chalcopyrite AgInS2 (I-42d), +2.25% biaxial strain in the (001) plane
functional: MGGAC
calculated band gap E_g: 1.3 eV
lab value: unstrained AgInS2 (chalcopyrite, I-42d): band gap = 1.9 eV

Rh-Cu compound RhCu5 (R32, #155)
functional: optB88-vdW
calculated band gap E_g: 0.0 eV